Calculated properties

a shorted capacitor of tetragonal (P4mm) BaTiO3 (001) between Pt(001) electrodes, 25 cation planes thick, ending in BaO, fcc Pt strained to fit the film, abrupt single-domain model, at the interface that the polarization points toward by r2SCAN+rVV10 (remark: not checked against measurements) -> interlayer spacing between the last cation layer of the film and the first electrode layer 3.13 Å, out-of-plane buckling of the electrode's atomic layer adjacent to the film 0.04 Å, Bader charge per unit area of the electrode half nearer the interface -1.74 e/nm², average Bader charge of the film's outermost O atoms -1.23 e, largest outward offset of the film's O from its terminal cation layer -0.17 Å